gas-phase reaction Al(CH3CH(CH2)CH3)Br2 → AlHBr2 + CH3C(CH2)CH3; transition-state theory on r2SCAN-D4//PBE0-D3(BJ) with Lindemann falloff (remark: the same calculation in ωB97M-V missed its lab check on main-group rates; the saddle lies below the separated products); log10 of the rate coefficient in s⁻¹ at 300 °C with N<sub>2</sub> as bath gas at 100 Pa: 3.1